At the r2SCAN level, the (11-20) surface of Y3Sb2Se (P-3m1) (6.4 Å film) shows a density of states within about 0.2 eV of the Fermi level of 0.451 states/eV per atom.
According to LDA, AuInSb (110) (F-43m) (4.7 Å thick film) has a density of states within about 0.2 eV of the Fermi level of 0.474 states/eV per atom.
At the HSE12s level, the (10-10) surface of Sc4RhPt2Zn (R-3m) (6.6 Å film) shows a density of states within about 0.2 eV of the Fermi level of 0.541 states/eV per atom.
According to r2SCAN, BaMg$_2$Ag$_4$Zn (11-20) (R-3m) (4.6 Å thick film) (remark: doubtful) has a density of states within about 0.2 eV of the Fermi level of 0.317 states/eV per atom.
At the rMS-RPBEl level, Ti$_3$Rh$_2$Pd (110) (P4/mmm) (8.2 Å thick film) shows a density of states within about 0.2 eV of the Fermi level of 1.094 states/eV per atom.
At the HSE06 level, a (11-20)-oriented film of LaFe$_2$Si (around 8 Å in thickness, indices relative to the ordered structure's axes, outermost Fe exchanged for Os) shows a density of states within about 0.2 eV of the Fermi level of 0.418 states/eV per atom, a spin polarisation near the Fermi level of -8.38 % and a largest spin moment on one atom of 2.693 μB.
At the AM05 level, HfIn$_2$ (Cmmm) shows a density of states within about 0.2 eV of the Fermi level of 0.362 states/eV per atom.
According to r2SCAN, the (110) surface of HfPdCu (I4mm) (9.5 Å film) has a density of states within about 0.2 eV of the Fermi level of 0.455 states/eV per atom.
According to TM, LaPtGe$_3$ (I4mm) has a density of states within about 0.2 eV of the Fermi level of 0.263 states/eV per atom.
At the HSEsol level, TiCuAl (11-20) (P-6m2) (10.5 Å thick film) shows a density of states within about 0.2 eV of the Fermi level of 0.627 states/eV per atom.
According to HISS+SOC, IrPdGe$_2$ (100) (Pmn2$_1$) (5.4 Å thick film) has a density of states within about 0.2 eV of the Fermi level of 0.293 states/eV per atom.
According to v2-sregTM, TiVC (R3m) has a density of states within about 0.2 eV of the Fermi level of 0.865 states/eV per atom and a mean Fermi velocity of 2.710 10⁵ m/s.
According to optB86b-vdW, a (100)-oriented film of IrPTe (around 10 Å in thickness, indices relative to the ordered structure's axes, outermost Te exchanged for Se) has a density of states within about 0.2 eV of the Fermi level of 0.459 states/eV per atom.
At the r2SCAN level, ZrNb$_3$C$_2$N$_2$ (110) (P4/mmm) (4.5 Å thick film) (remark: doubtful) shows a density of states within about 0.2 eV of the Fermi level of 0.567 states/eV per atom.
At the rev-vdW-DF2 level, a (10-10) film of MgLaPd2Ge2 (about 8 Å thick (on the ordered crystal's own axes), with Ag for the outermost Pd) (remark: doubtful) shows a density of states within about 0.2 eV of the Fermi level of 0.631 states/eV per atom.
At the HSE06 level, Mg$_6$Ga$_2$N (111) (Fm-3m) (5.0 Å thick film) (remark: doubtful) shows a density of states within about 0.2 eV of the Fermi level of 0.386 states/eV per atom.
According to PBEsol, the (100) surface of Hf3Zr2Mn (Cmmm) (9.7 Å film) has a density of states within about 0.2 eV of the Fermi level of 1.298 states/eV per atom.
According to GAM, the (100) surface of ZrTiSn (I4/mmm) (7.9 Å film) has a density of states within about 0.2 eV of the Fermi level of 1.109 states/eV per atom and a spin polarisation near the Fermi level of 6.54 %.
According to HISS, W7Ag (Cmmm) has a density of states within about 0.2 eV of the Fermi level of 0.344 states/eV per atom.
At the PBEsol+D3(BJ) level, SrMgZn (P4/nmm) shows a density of states within about 0.2 eV of the Fermi level of 0.698 states/eV per atom.
According to HSE06, Ta2Ru (P4/mmm) has a density of states within about 0.2 eV of the Fermi level of 0.526 states/eV per atom.
According to rev-vdW-DF2, BaSrAl$_2$ (Cmcm) has a density of states within about 0.2 eV of the Fermi level of 0.666 states/eV per atom.
According to rev-vdW-DF2, NbW$_4$Mo$_2$ (Fmm2) has a density of states within about 0.2 eV of the Fermi level of 0.449 states/eV per atom.
According to HSE06, Rh$_2$ZnSn$_4$ (10-11) (R-3m) (7.4 Å thick film) has a density of states within about 0.2 eV of the Fermi level of 0.401 states/eV per atom.